First-principles data

Task: estimate the HSE06 on r²SCAN geometries result for an In atom (bonded to 6 O; 3.58 Å from the defect) at an O vacancy (charge +2; the missing O was bonded to 3 In and 1 Ga; nearest metals Ga at 2.3 Å, In at 2.6 Å, In at 2.6 Å, In at 2.6 Å and Zn at 2.7 Å) in amorphous indium gallium zinc oxide with an atomic ratio of In:Ga:Zn = 4:1:1 (remark: such values missed their lab check, which had only other elements; a learned potential made the glass).
Answer: ¹¹⁵In quadrupolar coupling constant C_Q 232 MHz